First-principles data

formula; system; method; highest local vibrational mode (LVM) frequency with only this atom allowed to move [cm^-1]; Einstein-oscillator wavenumber ν̃_E for one atom vibrating along its second-stiffest axis in an otherwise rigid lattice [cm^-1]; lowest principal Einstein frequency of the atom with the rest of the lattice held fixed [cm^-1]
α-GaN; complex formed by Mn replacing Ga and P replacing N, charge 0, C3v symmetry, atom: the defect's P, with 1 Mn and 3 Ga as neighbours; r²SCAN; 415; 404; 403